compound & symmetry & case & theory & remark & E$_{form}$ [eV] \\
\hline
ordered GaP$_{0.125}$As$_{0.875}$ & Fmm2 & neutral gallium on the arsenic site (site 2 of 3), 32-atom cell, chemical potentials of the pure elements & PBEsol & doubtful: the k-mesh, or the interpolation on it, may be too coarse & 1.76 \\
Cs$_2$TaOCl$_5$ & I4mm & neutral vacancy on the oxygen sublattice, 36-atom cell, chemical potentials of the pure elements & PBEsol & - & 5.42 \\
Nb6WAl & Pm-3 & neutral W vacancy, 32-atom cell, from the pure elements & OFR2 & doubtful: it includes the strain energy of another functional's geometry & 3.07 \\
CsRb$_2$IrO$_4$ & I$\bar{4}$m2 & neutral vacancy on the oxygen sublattice, 32-atom cell, chemical potentials of the pure elements & PBEsol & doubtful & 2.01 \\
Z-phase NbCrN & - & neutral nitrogen on the chromium site, 24-atom cell, chemical potentials of the pure elements & MACE-MPA-0 (machine-learned potential) & - & 1.47 \\
TiPd5Sb & P4/mmm & neutral Pd-on-Sb antisite, 28-atom cell, from the pure elements & r2SCAN+D3(BJ) & doubtful: it includes the strain energy of another functional's geometry & 0.67 \\
SrMg5Zn2 & Immm & neutral Zn vacancy, 24-atom cell, from the pure elements & PET-MAD-S 1.6 (machine-learned potential) & - & 0.93 \\
ordered InAs$_{0.4}$Sb$_{0.6}$ & C2/m & neutral indium interstitial, 30-atom cell, chemical potentials of the pure elements & PBEsol & - & 0.75 \\
Ta$_2$O$_5$ & Cmmm & neutral phosphorus interstitial, 28-atom cell, chemical potentials of the pure elements & HSE06 & doubtful: it includes the strain energy of another functional's geometry & 3.51 \\
La$_2$Pd$_3$Zn$_4$Al & P$\bar{4}$m2 & neutral palladium on the zinc site (site 2 of 3), 30-atom cell, chemical potentials of the pure elements & rev-vdW-DF2 & doubtful: it includes the strain energy of another functional's geometry & -0.16 \\
Ga$_8$NAs$_7$ & R3 & neutral vacancy on the gallium sublattice (site 3 of 4), 32-atom cell, chemical potentials of the pure elements & PET-OMAD-S (machine-learned potential) & - & 1.54 \\
Mn$_2$SCl$_2$ & C2/m & neutral vacancy on the manganese sublattice, 30-atom cell, chemical potentials of the pure elements & LDA & doubtful: it includes the strain energy of another functional's geometry & 1.40 \\
Cu14ZnIn & P4/mmm & neutral Cu vacancy (site 1 of 5), 32-atom cell, from the pure elements & r²SCAN & - & 1.16 \\
Y6BS5 & C2/m & neutral S vacancy (site 2 of 3), 36-atom cell, from the pure elements & PBEsol & - & 4.53 \\
CaLaCuSSe2 & Cmcm & neutral Cu vacancy, 36-atom cell, from the pure elements & HSE06 & doubtful: it includes the strain energy of another functional's geometry & 1.75 \\
Ga$_7$P$_2$As$_2$Sb$_3$ & Cm & neutral antimony on the phosphorus site (site 2 of 2), 28-atom cell, chemical potentials of the pure elements & PBEsol & doubtful: it relaxed to a cell whose proportions differ from the given one's by over 8% & 0.57 \\
beta-Pu$_2$O$_3$ & - & neutral hydrogen interstitial, 30-atom cell, O-rich growth conditions & r²SCAN & doubtful: it includes the strain energy of another functional's geometry & -0.06 \\
Sr2IrRh4Sb3 & P-4m2 & neutral Sb vacancy (5-fold site), 30-atom cell, from the pure elements & PET-MAD-S 1.6 (machine-learned potential) & - & 3.32 \\
Ca$_2$Mg$_3$Ga & R$\bar{3}$m & neutral vacancy on the magnesium sublattice, 24-atom cell, chemical potentials of the pure elements & r²SCAN & - & 1.03 \\
Pd$_5$AuIn$_6$ & P2/m & neutral carbon interstitial, 24-atom cell, chemical potentials of the pure elements & PBEsol & - & 3.98 \\
Cu$_2$PtC$_6$N$_8$H$_6$ & P$\bar{3}$m1 & neutral carbon on the copper site, 69-atom cell, chemical potentials of the pure elements & LDA & doubtful: it includes the strain energy of another functional's geometry & 9.01 \\
Y$_4$RuIr & C2/c & neutral vacancy on the yttrium sublattice (4-fold site), 24-atom cell, chemical potentials of the pure elements & r2SCAN+SOC & doubtful: it includes the strain energy of another functional's geometry & 2.28 \\
SrS$_2$ & C2/c & neutral vacancy on the sulfur sublattice, 24-atom cell, Sr-rich growth conditions & PET-OMat-S+D3(BJ) (machine-learned potential) & - & -1.34 \\
Sc$_2$GaAlN$_4$ & Pm & neutral vacancy on the nitrogen sublattice (next to 1 Al, 2 Ga and 1 Sc), 32-atom cell, chemical potentials of the pure elements & r2SCAN+D3(BJ) & - & 4.01 \\